Calculated properties

With PBEsol ΔSCF on r2SCAN+rVV10 geometries, we obtain for a Cl atom (in Cl2MoO; bonded to Mo) of reacted MoOCl4 (split into Cl2MoO (on Rh) and 2 × Cl (on Rh)) on bare Rh(111) (coverage 1.01 per nm²) (remark: its lab check passed, but had no case like this; other products may be lower) a Cl 2p3/2 BE (vs. E_F, one-point calibration to experiment) of 198.26 eV. With DFT (r2SCAN), we obtain for an O atom (bonded to 2 Ga and 1 Zn; 2.75 Å from the defect) at interstitial H (charge +1; as a hydroxyl; nearest metals Ga at 2.4 Å, Ga at 2.5 Å, Zn at 2.8 Å, In at 3.4 Å and Zn at 3.5 Å) in non-crystalline In–Ga–Zn oxide with [In]:[Ga]:[Zn] = 1:3:6 (remark: such values missed their lab check; a learned potential made the glass) a ¹⁷O quadrupole coupling constant (C_Q) of 5.13 MHz and an asymmetry parameter of the nuclear quadrupole interaction of 0.83. Calculations on Arᵢ in inverse spinel Zn₂SnO₄ in No. 91 with DD-RSH-CAM (remark: the carriers may be the host's own; a lower state may be missing; the guest may have taken a host atom's site; the host's gap may be too wide; this method missed its lab check) yield a (2+/0) CTL above the VBM of 2.77 eV and a (2+/0) CTL below the CBM of 2.01 eV. With rev-vdW-DF2 on r2SCAN+rVV10 geometries, we obtain for free-standing defect-free H-phase WSe₂ monolayer with one Na adatom, at 6% biaxial tensile strain (remark: not checked against measurements) a ΔE‡ for passage through the sheet, relative to the landing site of 3.11 eV. With transition-state theory on r2SCAN+rVV10, we obtain for a single W adatom on a (1×1) Ag bilayer on W(110) (remark: not checked against measurements; a lower site may have been missed; the adatom is metastable, as it's lower once it enters or rearranges the surface; a lower route may have been missed; the added element's arrangement is assumed) a k_hop per path along the easiest direction (T = 25 °C) of 4.6e+06 s⁻¹, a k_hop per path along the easiest direction (T = 100 °C) of 6.2e+07 s⁻¹, a k_hop per path along the easiest direction (T = 250 °C) of 1.2e+09 s⁻¹ and a k_hop per path along the easiest direction (T = 400 °C) of 6.2e+09 s⁻¹. With r2SCAN+rVV10//rev-vdW-DF2, we obtain for the sublimation 1/2 Mg2(C8H11N2)2(tBu)2(s) → MgC12H20N2(g) (C8H11N2 has SMILES CC(C)N=Cc1ccc[n-]1) (molecular crystal, space group P-1, 1 formula unit per primitive cell) (remark: the same calculation in rev-vdW-DF2 missed its lab check on differences between like compounds) a sublimation energy excluding zero-point and thermal contributions of 153.6 kJ/mol and a ΔH_sub(298 K) of 149.4 kJ/mol. With ωB97M-V with measured sublimation enthalpies and rev-vdW-DF2's formation energy of the solid, we obtain for the reaction 2 NiCp2(g) + 3 AlI3(g) + 13/2 H2(g) → Ni2Al3(s) + 4 CpH(g) + 9 HI(g) (remark: this method missed its lab check) an enthalpy of reaction at 298 K of 3.70 eV. Calculations on an O vacancy near the SiO₂-on-Si(001) interface after H addition to the defect (z = 5.3 Å into amorphous SiO₂, with z = 0 at interface 1) with DFT (r2SCAN) (remark: one site in one model; not checked against measurements) yield an energy required to remove the H atom to a free neutral atom at fixed defect charge +1 of 4.93 eV, an energy required to remove the H atom to a free neutral atom at fixed defect charge 0 of 1.05 eV, a hydrogen binding energy referenced to the free atom for a Fermi level at the silicon valence band edge (positive when bound) of 1.71 eV, a H detachment energy to a free atom (electron chemical potential at Si midgap, positive if bound) of 1.33 eV and an energy gained on binding a free hydrogen atom when the Fermi level lies at the conduction band minimum of silicon of 1.05 eV. With DFT (r2SCAN), we obtain for interstitial vanadium diffusion in rutile SnO₂ in No. 136 (path: the lowest for long-range travel along one line, charge +4) (remark: not checked against measurements) an E_mig of 0.59 eV and a pressure derivative of the migration barrier, dE_m/dP of 3.2 Å3. With hybrid DFT (HSE06), we obtain for Os_Al in wurtzite AlN in No. 186 (overall spin moment 1 μB when the defect charge is +2, 0 μB when it is +1) a (2+/+) CTL above the VBM of 1.36 eV and a (2+/+) CTL below the CBM of 4.23 eV. With binary-encounter-Bethe (BEB) theory on G0W0 levels//ωB97X-D3(BJ), we obtain for gaseous CoCl2(NHMe2) (name: dichloro(dimethylamine)cobalt) (remark: not checked against measurements) a Maxwellian electron-impact ionization rate coefficient at T_e = 2 eV of 3.8e-16 m³/s, a Maxwellian electron-impact ionization rate coefficient at T_e = 3 eV of 3.3e-15 m³/s, a Maxwellian electron-impact ionization rate coefficient at T_e = 5 eV of 2.2e-14 m³/s and a Maxwellian electron-impact ionization rate coefficient at T_e = 10 eV of 1.2e-13 m³/s. With DFT (r2SCAN), we obtain for interstitial H near the interface of SiO2 on relaxed Si0.75Ge0.25(001) (5.8 Å from interface 2 in a-SiO₂, bonded to 1 O for q = +1 and to 1 Si for q = -1) (remark: one site in one model; shallow levels aren't counted; its depth differs with its charge) a preferred charge state in the p-type limit (Fermi level at the Si₀.₇₅Ge₀.₂₅ VBM) of 1 e and a lowest-energy charge state with the Fermi level at the Si₀.₇₅Ge₀.₂₅ CBM of -1 e. Calculations on tetragonal (P42/nmc) Hf₀.₂₅Zr₀.₇₅O₂:Al with Al at a cation-site fraction of 12.5% and compensating V_O at an O-site fraction of 3.12% (σ = 0, single SQS configuration, Zr₂₁Hf₇Al₄O₆₂) with DFT (PBEsol) (remark: not checked against measurements; the tetragonal cell is distorted, and is tetragonal only on average) yield a mean electronic dielectric constant of 5.18. With harmonic transition-state theory on RPBE//rev-vdW-DF2, we obtain for the reaction CO* → C* + O* on Si-terminated tetragonal WSi2(112) precovered with 14.5 Si per nm² (1.24 nm² of surface per periodic cell) (remark: the surface itself rearranges; the layer rearranges into a lower form than its reference; an adsorbed state may be short-lived; the search may have missed a lower arrangement of the layer) a log10 of the reverse rate constant in s⁻¹ at 300 °C, per site at unit coverages of -8.4. Calculations on a Ga atom (bonded to 3 O at 1.82 to 1.96 Å and 1 N at 1.91 Å; bonded to the added N; 4.1 Å into the amorphous InGaZnO4 from the interface) at an O vacancy with added N (charge +1; 2.2 Å into the amorphous InGaZnO4 from the interface) in a stack of bilayer model 2 of a-SiO₂ on top of a-InGaZnO₄ with HSE06 ΔSCF (remark: atoms' shifts narrowly missed their lab check; one small model of the interface; includes a wider rearrangement of the stack; atoms move off their sites) yield an E_B(Ga 2p, with defect) − E_B(Ga 2p, same atom without defect) of 0.43 eV. With DFT (PBEsol), we obtain for the band of the antisymmetric Si-Cl stretch of Cl bonded to Si (one mode per cell) at the reacting site after the step SiHCl3(g) → SiHCl2* + Cl* (at two bonded surface atoms (bare Ge and bare Ge)) on otherwise H-terminated Si(110) (cell covering 1.3 square nanometres) (remark: not checked against measurements; the product may have lower forms; rough, from few k-points) an I_IR per cell (in-plane, x + y) of 130 km/mol. Calculations on Siᵢ in ordered Ga₀.₂₅Al₀.₇₅P in No. 215 (ordered alloy) with DD-RSH-CAM (remark: a lower state may be missing; the guest may have taken a host atom's site; a further charge may be stable; this method missed its lab check) yield a highest stable charge state of 4 e. With hybrid DFT (HSE06), we obtain for N on O's site next to Y on Zr's site in ZrSiO4 in I41/amd (charge 0, spin 1, about Cs symmetry, nucleus: O with 1 Si at 1.62 Å, 1 Zr at 2.20 Å and 1 Y at 2.27 Å, 2.7 Å from the atom with the most spin) a ¹⁷O hyperfine coupling (A_xx + A_yy + A_zz)/3 of -4.58 MHz, a ¹⁷O dipolar hyperfine coupling T (A∥ = a_iso + 2T) of -1.55 MHz, a ¹⁷O NQCC of -2.96 MHz, a nuclear quadrupole coupling asymmetry η of 0.77, a net spin within the atom's Voronoi cell of 0.018 electrons and a local s-channel spin population (PAW-sphere projection) of 0.001 electrons. Calculations on S_O-Mg_Si in quartz (SiO₂) in No. 154 (charge -1, spin 1/2, about C1 symmetry, nucleus: S with 1 Si at 2.08 Å and 1 Mg at 2.53 Å, part of the defect and with the most spin) with hybrid DFT (HSE06) (remark: the isotropic part lacks core polarization) yield a ³³S Fermi contact hyperfine coupling of 25.9 MHz and a uniaxial hyperfine constant (A∥ − a)/2 of sulfur-33 of 76.8 MHz. With r2SCAN+rVV10, we obtain for a top Zr atom (originally bonded to 6 F; already out on the surface, 6.4 Å from its lattice site) carrying 4 H (the surface has 4 F fewer) on F-covered monoclinic ZrO₂(1̄11), 18.0 F atoms/nm² (with surface reconstruction, 1.33 nm² surface cell) (remark: includes a rearrangement of the surface; the surface has many rebuilt forms, and lower ones may exist; the surface is metastable, as it has a lower form) a QTAIM charge of the Zr atom of 2.45 e, a total ligand charge from Bader analysis of -2.10 e, an outward displacement of the Zr atom of -2.96 angstrom, a shortest bond length between the Zr atom and the surface of 2.05 angstrom and a number of bonds still linking the Zr atom to the surface of 5. With BEEF-vdW on rescaled rev-vdW-DF2 geometries, we obtain for substitutional Ir on one Al site 5.7 Å below the Al-terminated NiAl(100) surface (remark: the same calculation in rev-vdW-DF2 missed its lab check on pure metals; the clean slab may be magnetic) a substitutional formation energy E_form (Ir supplied by solid iridium, Al removed to solid aluminum) of 1.42 eV. Calculations on the reaction N-H* + As(NMe2)3 → N-As(NMe2)2* + HNMe2 (first ligand exchange) on β-Si₃N₄(0001) surface with 6.0 NH₂/nm² and 6.0 NH/nm² (calculated in a cell of 1.50 square nanometers) with r2SCAN+rVV10 (remark: this method missed its lab check on barriers; includes a rearrangement after desorption) yield an overall ΔE‡ including the desorption step (greatest rise from any state to any that follows it) of 1.31 eV. With rev-vdW-DF2, we obtain for the atomic Cl adsorbate on the Mo(111) slab (1.9 Cl/nm², most stable site) a height of the chlorine atom over the uppermost atoms of the pristine surface of 1.64 angstrom, a nearest Cl–Mo separation of 2.49 angstrom and a Bader charge on Cl of -0.64 e. With r2SCAN on HSE06 geometries, we obtain for Cr_B in zinc blende BN (charge +1, spin 1, about Td symmetry, nucleus: Cr with 4 N at 1.77 Å, part of the defect and with the most spin) (remark: transition-metal guests' couplings missed their lab check; the orbital term is left out, and may be large; in a test radical the isotropic part was over 25% off the all-electron value) a ⁵³Cr dipolar hyperfine coupling A_dip (A∥ = A_iso + 2A_dip) of 0.00 MHz. Calculations on In_C in cubic diamond (C) (charge 0, spin 1/2, about C3v symmetry, nucleus: C with 4 C at 1.52 to 1.55 Å, 5.41 Å from the atom with the most spin, mean of 3 alike) with DD-PBE0 on HSE06 geometries yield an isotropic HFCC for ¹³C of 5.22 MHz, a b(¹³C) (where A∥ = a + 2b) of 1.27 MHz and a net spin within the atom's Voronoi cell of 0.008 electrons. With DFT (r2SCAN), we obtain for an In atom (bonded to 6 O; 3.84 Å from the defect) at an O vacancy (charge 0; the missing O was bonded to 2 In and 2 Zn; nearest metals Zn at 2.1 Å, Zn at 2.2 Å, In at 2.3 Å, In at 2.6 Å and Zn at 3.3 Å) in amorphous indium zinc oxide with an atomic In:Zn ratio of 1:2 (remark: not checked against measurements; a learned potential made the glass; with the core hole its sign may differ) an initial-state In 1s binding energy relative to the average for indium in the defect-free film of -0.10 eV and an initial-state In 1s core-level binding energy shift relative to the same atom in the defect-free structure of -0.06 eV. Calculations on Ca/O co-substituted wurtzite Al₀.₇₅Sc₀.₂₅N (4.17% of cation sites Ca, 4.17% of anion sites O) (σ = 0, single SQS configuration, Al₃₄Sc₁₂Ca₂N₄₆O₂) with HSE06 on r2SCAN+rVV10 geometries (remark: this method missed its lab check) yield a theoretical band gap (counting any defect levels) of 4.41 eV. Calculations on B on Si's site next to F on O's site in HfSiO4 in I41/amd (charge +1, spin 1/2, about Cs symmetry, nucleus: Hf with 8 O at 2.04 to 2.38 Å, 2.38 Å from the atom with the most spin) with hybrid DFT (HSE06) (remark: the isotropic part lacks core polarization) yield a Hf-177 isotropic HFCC of -8.02 MHz and a ¹⁷⁷Hf dipolar HFC A_dip (A∥ = A_iso + 2A_dip) of -0.53 MHz. With PW6B95-D3(BJ)//ωB97X-D3(BJ), we obtain for ReCl₅ + (CH₃)₃CNH₂ → Re((CH₃)₃CNH)Cl₄ + HCl (protonolysis, gas phase) (remark: the same calculation in ωB97M-V missed its lab check on transition metals' reaction enthalpies; strong spin-orbit coupling is left out) a molar reaction enthalpy Δ_rH at T = 298 K of -56.1 kJ/mol. With DFT (r2SCAN), we obtain for an O atom (bonded to 3 Ga and 1 Zn; 3.05 Å from the defect) at an O vacancy (charge +2; the missing O was bonded to 1 In and 2 Ga; nearest metals In at 2.4 Å, Ga at 2.4 Å, Zn at 2.7 Å, Zn at 2.8 Å and Zn at 3.0 Å) in non-crystalline In–Ga–Zn oxide with [In]:[Ga]:[Zn] = 1:2:1 (remark: such values missed their lab check; a learned potential made the glass) a ¹⁷O quadrupole coupling constant (C_Q) of 3.20 MHz and an asymmetry parameter of the nuclear quadrupole interaction of 0.70. Calculations on the homogeneous gas reaction in which RhF₆ and GeH₄ swap ligands to yield RhHF₅ and GeH₃F with PW6B95-D3(BJ)//ωB97X-D3(BJ) (remark: not checked against measurements; a species has a lower, rearranged form) yield a molar reaction enthalpy Δ_rH at T = 298 K of -114.8 kJ/mol. With PBEsol ΔSCF on r2SCAN+rVV10 geometries, we obtain for a Hf atom (in a molecule with no bond to the surface; bonded to 4 O) of intact adsorbed Hf(OtBu)4 on hydroxyl-terminated α-Al₂O₃(0001) at a bridging OH coverage of 15.3 nm⁻² (adsorption density 0.73 nm⁻²) (remark: its lab check passed, but had no case like this; its calibration, in a metal, may not carry over; less sure for a transition metal in a compound) a Hf 4f7/2 BE (vs. E_vac of the adsorbate-free surface, one-point calibration to experiment) of 20.23 eV.